{"compound": "Si in fcc Cu: grain-boundary diffusion, Σ9 (221)[1-10] symmetric tilt", "method": "DFT-PBEsol", "remark": "the same calculation in r2SCAN missed its lab check", "E_seg relative to the most stable bulk Cu site (negative = bound) [eV]": -0.23}